First-principles data

formula  symmetry  method  remark  magnetization M [Bohr magnetons per atom]
Tb3Mg11Ru2  P4/mmm  r2SCAN meta-GGA  4f moments left out  0.0
UMoB$_4$  Cmmm  DFT (PBEsol)  the magnetic order is undecided  0.0
Co$_2$SiO$_4$  Pmn2$_1$  r²SCAN+U  -  0.0
MnVO$_4$  P$\bar{4}$2$_1$m  r2SCAN meta-GGA  -  0.0
BaGa$_2$SiS$_6$  P1  r²SCAN+rVV10  -  0.0
CsPbGdS$_4$  P2$_1$  r²SCAN+rVV10  -  0.0
YBr$_3$  Fddd  r²SCAN+D4  -  0.0
CaAg$_2$  Imma  r2SCAN meta-GGA  -  0.0
Mg$_2$Rh$_3$Pt  P4/mmm  r2SCAN meta-GGA  -  0.0
NaNbB$_3$H  Cmcm  r2SCAN meta-GGA  -  0.0
AgBi$_2$SbO$_6$  R3  r²SCAN+rVV10  -  0.0
Mg$_4$TiGe$_3$O$_{12}$  R3  HSE06 hybrid DFT  -  0.0